Computed values

NaCl-type sodium hydride, -2.25% biaxial strain in the (001) plane / DFT-PBEsol / energy relative to the unstrained structure 2.633 meV/atom / ⟨σ_∥⟩ (tension positive) -1.381 GPa
ordered CdS0.5Te0.5 (P-4m2, no. 115) / HSE06@PBE / computed lowest direct bandgap 1.138 eV